Simulation summary

| compound | system | method | remark | surface-normal component of the infrared intensity per cell [km/mol] |
|---|---|---|---|---|
| adsorbate-free Si(001)-(2x1) | band of the antisymmetric deformation of SiH3 bonded to Si (2 modes per cell) at the reacting site after the step Si2H6(g) → Si2H5* + H* (at neighbouring atoms of two dimers in one row (bare Si and bare Ge)), cell area 2.4 nm² | r2SCAN+rVV10 | not checked against measurements; this method's intensities are noisy on Si and Ge, and weak ones by twofold or more; the product may have lower forms | 57 |
| amorphous SiO2 with 4.1 OH/nm² | band of the bend of OH bonded to Si (the highest in wavenumber of 3 such; one mode per cell) at the reacting site after the step O-H* + SiMe3Cl → O-SiMe3* + HCl, cell area 1.5 nm² | r2SCAN+rVV10 | not checked against measurements; one small patch, and a learned potential made the glass; the product may have lower forms | 48 |